Computed values

DFT (r2SCAN) run on trigonal Sr2TeI2 in P-3m1, chlorine substituting for tellurium (Cl_Te), substituted fraction x = 1/7 (remark: doubtful: it includes the strain energy of another functional's geometry) finished: substitution energy E_sub = 0.68 eV
DFT (r2SCAN) run on monoclinic Hg3ZnSe4 in Cm finished: polycrystalline shear modulus in the Voigt-Reuss-Hill approximation = 15.61 GPa, modulus of elasticity (Hill average) = 42.51 GPa, excess enthalpy over a mechanical mixture of P63mc ZnSe and P63mc HgSe = 18.26 meV/atom, Poisson's ratio from the Hill-averaged bulk and shear moduli = 0.361, isotropic aggregate V_P = 3.125 km s⁻¹, v_t (polycrystal) = 1.456 km s⁻¹
DFT-PBEsol run on orthorhombic Nb4B2SnS in Amm2 (remark: doubtful: the average over energy may be far from the value at the Fermi level itself, and can even change the other way) finished: density of states within about 0.4 eV of the Fermi energy = 0.410 states/eV per atom
hybrid DFT (HSE06) run on monoclinic Zn8LaMg4 in C2/m, lithium substituting for magnesium (Li_Mg), substituted fraction x = 1/8 finished: density of states within about 0.4 eV of the Fermi energy = 0.261 states/eV per atom
HISS run on hexagonal Ni2CoRu(11-20) slab in P-6m2, 5.1 Å thick layer finished: computed energy gap = 0.00 eV
hybrid DFT (HSE06) run on monoclinic ScSeS in P21 (remark: doubtful: it includes the strain energy of another functional's geometry) finished: formation energy = -1.63 eV atom⁻¹
DFT (r2SCAN) run on tetragonal NiYP2(100) slab in I-4m2, 3.8 Å thick layer finished: E_surf = 1.30 J m⁻²
LAK run on orthorhombic selenium dioxide in Pmc21 finished: median photon energy of the optical transitions = 7.781 eV